According to DFT (r2SCAN), the cerium samarium nitride CeSmN2 [I4_1/amd] (remark: 4f moments left out; the magnetic order is undecided) has a magnetic moment of 0.0 μ_B/atom.
At the hybrid DFT (HSE06) level, Cd2GeAs4 [Pnma] shows a calculated Eg (direct) of 0.92 eV.
At the DFT (r2SCAN) level, ZrTeO5 [P21/c] shows a B0 of 123 GPa.
At the r²SCAN+rVV10 level, the thallium cobalt telluride TlCoTe2 [P-3m1] shows a mass density of 8.54 g cm⁻³, a ΔE vs. competing phases of 62 meV/atom, an atomisation energy per atom of 3.23 eV atom⁻¹ and a D(EF) of 0.28 per eV per atom.
At the DFT (r2SCAN) level, Pd2CuAl [I4/mmm] shows a shear modulus G of 65 GPa and a modulus of elasticity in tension of 174 GPa.
At the DFT (r2SCAN) level, the manganese cobalt arsenide Mn3CoAs4 [P-3m1] shows a maximum local moment m_max of 3.77 μB, a magnetisation μ0M of 1.04 T, a magnitude of the spin polarization at the Fermi level of 32 % and an energy change from FM to the most stable non-FM ordering of 27 meV per magnetic atom.
According to r²SCAN, with faces that a learned potential relaxed and DFT didn't, the strontium magnesium tantalum nitride SrMgTaN3 [Cmcm] has a formation energy of a 5 nm nanoparticle from MLIP-relaxed slabs (no DFT relaxation) of -1.179 eV atom⁻¹.
At the DFT (r2SCAN) level, a (010)-oriented surface of gadolinium manganese oxide Gd2Mn2O7 [Ima2] shows a surface formation energy of 1.1 J/m².
In the lab, SrC2 (tetragonal, I4/mmm) shows a formation enthalpy of -84.5 kJ/mol, or -0.292 eV/atom (298 K). According to DFT (r2SCAN), SrC2 [C2/m] has an enthalpy of formation of -0.1 eV atom⁻¹.
At the DFT (r2SCAN) level, the Sc-Zr-Pd compound Sc3Zr4Pd4 [I4/mmm] (remark: the magnetic order is undecided) shows a magnetic moment of 0.1 μ_B/atom.
At the r²SCAN+rVV10 level, the potassium scandium telluride K2Sc6Te9 [P-3m1] (remark: the magnetic order is undecided) shows a maximum local moment m_max of 0.21 μB, a magnetisation μ0M of 0.00 T, a magnitude of the spin polarization at the Fermi level of 17 % and an energy change from FM to the most stable non-FM ordering of -2 meV per magnetic atom.
According to HSEsol, Ag16Cd7PtSi8Se24S8 [Cm] has an enthalpy of formation of -0.4 eV atom⁻¹.
At the DFT (r2SCAN) level, a (10-14)-oriented surface of Cr2GeC [R-3m] shows a workfunction of 4.4 eV.
According to the study of adsorption in HSE06+D4 (starting from r²SCAN's structures), a (01-12)-oriented surface of cobalt gold bismuth antimonide CoAu7Bi4Sb12 [R-3] has a COOH adsorption energy (HSE06+D4) of -0.84 eV, a HCOO adsorption energy (HSE06+D4) of -1.11 eV and an E_ads(COOH) − E_ads(HCOO) (HSE06+D4) of 0.27 eV.
At the PET-MAD, on structures that it relaxed and DFT didn't level, a (0001)-oriented surface of Zr2NS [P6_3/mmc] (remark: on (0001), next to Zr) shows a MLIP energy of adjacent coadsorbed H2 fragments (MLIP-relaxed structures) of -2.79 eV.
As measured, Bi2Te3 (trigonal, R-3m) has a formation enthalpy of -79 kJ/mol. According to optB88-vdW, Bi2Te3 [P-3c1] has an enthalpy of formation of -0.2 eV atom⁻¹.
According to r²SCAN+rVV10, KMg3Sn2Sb3O15 [P-3] has an enthalpy of formation of -2.1 eV atom⁻¹.
According to r²SCAN+rVV10, a (100)-oriented surface of Cs2Li4SrGe24P24 [P4/m] has a surface formation energy of 0.3 J/m².
At the r²SCAN+rVV10 level, the gallium aluminum nitride GaAlN2 [P3m1] shows a V/N of 11 Å^3/atom.
According to a search for surface states (r²SCAN), ZnInGaP4H4 [Pc] has a calculated extension of empty surface states into the gap from the conduction band edge of 0.18 eV, a calculated extension of filled surface states into the gap from the valence band edge of 0.16 eV and a calculated energy range of the band gap covered by surface states of 0.34 eV.
At the DFT-PBEsol level, Ti8Pt8Si7As [F-43m] shows an enthalpy of formation of -0.9 eV atom⁻¹.
According to DFT (r2SCAN), a (110)-oriented surface of Zr4BN [Imma] has a surface formation energy of 1.7 J/m².
At the DFT (r2SCAN) level, KLaBiScO6 [Pc] shows a mass density of 6.31 g cm⁻³, a ΔE vs. competing phases of 14 meV/atom and an atomisation energy per atom of 5.36 eV atom⁻¹.
At the RPBE level, a (001)-oriented surface of Pt-Au-Zn compound Pt5Au3Zn4 [P2/m] (remark: relaxed again to a volume 10% larger than its try's) shows a RPBE ΔE_ads(*H) of -0.22 eV, a RPBE ΔE_ads(*S) of -0.28 eV and a ΔE_H* − ΔE_S* (RPBE) of 0.06 eV.